Simulation summary

crystal, symmetry, system, functional, result
MgTa2O6 (magnesium tantalate), No. 150, T = 300 K, r2SCAN, phononic part of the thermal conductivity 7.2 W m⁻¹ K⁻¹; lattice thermal conductivity κ_l in the absence of isotopic disorder 7.3 W m⁻¹ K⁻¹; lattice contribution to the thermal conductivity with 100 nm grains 4.1 W m⁻¹ K⁻¹; lattice thermal diffusivity α_L 2.6 mm²/s; constant-volume volumetric heat capacity ρc_v 2.78 MJ/(m³ K); heat-capacity-weighted phonon–phonon linewidth in per cent of frequency 1.6
KCaBr3, Pnma, at 300 K, r²SCAN+rVV10, lattice thermal conductivity along the a axis 0.70 W m⁻¹ K⁻¹; lattice contribution to the b-axis thermal conductivity 0.71 W m⁻¹ K⁻¹; lattice thermal conductivity along [001] 0.55 W m⁻¹ K⁻¹